First-principles data

Q: What does r²SCAN give for an O atom (bonded to 2 In and 2 Zn; 2.90 Å from the defect) at an O vacancy (charge 0; the missing O was bonded to 2 In and 1 Zn; nearest metals In at 1.6 Å, In at 1.7 Å, Zn at 2.2 Å, Ga at 3.2 Å and Zn at 3.3 Å) in amorphous InGaZnO4 of low density (5.24 g/cm³) (remark: not checked against measurements; a learned potential made the glass; with the core hole its sign may differ)?
A: The initial-state O 1s core-level binding energy shift relative to the O average in the defect-free film is -0.18 eV and the defect-induced initial-state shift in the O 1s binding energy of the same atom is 0.10 eV.